{"formula": "amorphous 3:2:1 indium-gallium-zinc oxide", "case": "O atom (neighbours Ga at 1.85 Å (which has 4 O), In at 2.07 Å (4 O), In at 2.22 Å (5 O); 2.97 Å from the defect) at an O vacancy holding one H (charge 0; as H on metal; the missing O was bonded to 4 In; nearest metals In at 2.1 Å, In at 2.1 Å, In at 2.1 Å, In at 2.6 Å and In at 2.9 Å)", "xc": "HSE06 on r²SCAN geometries", "remark": "not checked against measurements; a learned potential made the glass; it may ionize in a larger cell; this form is never the stable one in HSE06", "isotropic component of the ¹⁷O hyperfine tensor [MHz]": -17.2, "principal ¹⁷O hyperfine coupling constant of smallest magnitude [MHz]": -7.4, "principal ¹⁷O hyperfine coupling constant of intermediate magnitude [MHz]": -7.6, "largest-magnitude ¹⁷O A-tensor principal component [MHz]": -36.7}